crystal, system, theory, remark, result
beta-gallia, "lead incorporated on the gallium sublattice, Ga site with O coordination number 6 and average bond distance 2.00 Å, supercell moment 0 μB for charge +1, 1 μB for charge 0", DD-r2SCAN, one charge is never the lowest (negative U); such values missed their lab check, vertical photoionization energy (electron release from charge 0) 2.75 eV
monoclinic hafnium dioxide, "calcium–hydrogen complex (Ca_Hf–H_i), spin magnetic moments of 0 and 1 μB in charge states +1 and 0, respectively, metastable in charge state 0", DD-r2SCAN, one charge is never the lowest (negative U); the host also self-traps holes; such values missed their lab check, vertical photoionization energy (hole release from charge +1) 5.97 eV